Simulation summary

[HSE06 on r²SCAN geometries] amorphous In-Ga oxide (In:Ga = 1:5), Ga atom (bonded to 4 O; 3.15 Å from the defect) at an O vacancy (charge +2; the missing O was bonded to 2 In and 2 Ga; nearest metals Ga at 2.0 Å, In at 2.4 Å, In at 3.0 Å, Ga at 3.1 Å and In at 3.3 Å) (remark: such values missed their lab check; a learned potential made the glass; includes a lasting rearrangement of the glass; the sign means little, as η is near 1): NQCC C_Q for Ga-71 = 8.4 MHz